r2SCAN+rVV10 run on clean ruthenium (0001) surface, reaction Ru(EtCp)2 → C14H17Ru* + H* (by C-H scission; Ru(EtCp)2 = bis(ethylcyclopentadienyl)ruthenium) at a full inhibitor layer of pivalic acid (bound by tBuCOOH → C5H9O2* + ½ H2; 3.8 per nm²), less one molecule per cell,, supercell area of 1.57 nm² (remark: an unconfirmed saddle; the inhibitors move aside, over an unknown barrier) finished: q_Bader of the reacting Ru atom at the transition state = 0.12 e, q_Bader of the reacting C atom at the transition state = -0.18 e, q_Bader of the reacting H atom at the transition state = -0.09 e